hybrid DFT (HSE06) run on tetragonal ordered Ge0.25Si0.75 (space group P-4m2) finished: theoretical minimum direct band gap = 1.20 eV
an optimally tuned hybrid (PBE-based, with a spin-orbit correction) run on orthorhombic BiSbS3 (space group Pnma) finished: theoretical optimally tuned hybrid-functional separation between the lowest direct gap and the fundamental gap = 0.08 eV
r2SCAN+rVV10 run on Co(ClO4)2 (space group R-3) finished: V/N = 12.5 Å^3/atom
r2SCAN+rVV10 run on monoclinic Li2B2Se5 (space group C2/c), metal: Li, role: anode finished: average voltage vs. Li down to 0.05 V = 1.62 V, lithium storage capacity with a lower cutoff voltage of 0.05 V = 641 mAh/g, relative volume change upon reaction with lithium down to 0.05 V = 88 %